First-principles data

We ran HISS on a regular C-C bond near the interface of SiO2 on the polar faces of 4H-SiC (model 4) (1.1 Å into the 4H-SiC from interface 1, the Si face, (0001), of 4H-SiC against SiO2, at a site bonded to 1 C + 3 Si) (remark: one site in one model; one charge is only metastable; the same calculation in HSE06 missed its lab check) and found that its ε(0/-1) − E_VBM, 4H-SiC is 4.67 eV, its ε(0/-2) − E_VBM, 4H-SiC is 4.44 eV and its ε(-1/-2) − E_VBM, 4H-SiC is 4.20 eV.